First-principles data

Q: What does r2SCAN give for Co solute at the Σ9(221)[1-10] STGB in fcc Ir (substituting on the most compressed Ir site, one solute atom per 0.89 nm²) (remark: this method missed its lab check)?
A: The E_seg relative to a substitutional site in bulk Ir (negative if bound) is -0.09 eV.